According to GGA-PBEsol, the (010) surface of Cs2HfS3 (P21/m) (3.9 Å film) has an electron affinity χ of 2.2 eV.
At the PBE0 level, a (010) slab of monoclinic Al₂InO₆Sc (P2₁/c) (10.3 Å thick) shows a calculated Eg of 4.0 eV.
According to r²SCAN, a (11-20) film of InAlN2 (about 8 Å thick (on the ordered crystal's own axes)) has an ionisation energy of 5.5 eV.
According to GGA-PBE, the (010) surface of Ni2GeSi (Pmc21) (11.5 Å film) has a specific surface energy of 1.9 J/m^2.